cubic FeMn2Si [F-43m] was studied in PET-OMat-S (machine-learned potential) (remark: not the ground state), where its energy of formation equals -0.4 eV per atom.
Within PET-OMat-S (machine-learned potential), orthorhombic PdNb5 [Cmmm] ((010)-plane biaxial strain: +2%, cell clamped out of plane) is found to have an energy relative to the unstrained cell of 15.86 meV/atom and a mean in-plane stress, positive in tension of 6.882 GPa.